First-principles data

We ran r²SCAN on ScCoCu (Imma) and found that its number of 3d electrons per scandium atom in filled states is 1.9, its barycentre of the filled part of the Sc 3d band referenced to the Fermi energy is -2.17 eV, its number of 3d electrons per cobalt atom in filled states is 7.9, its barycentre of the filled part of the Co 3d band referenced to the Fermi energy is -2.20 eV, its number of 3d electrons per copper atom in filled states is 9.7 and its barycentre of the filled part of the Cu 3d band referenced to the Fermi energy is -3.55 eV. We ran r²SCAN on CaCd5O6 (C2/m) and found that its average QTAIM charge of Ca is 1.56 e, its average QTAIM charge of Cd is 1.23 e and its average QTAIM charge of O is -1.29 e.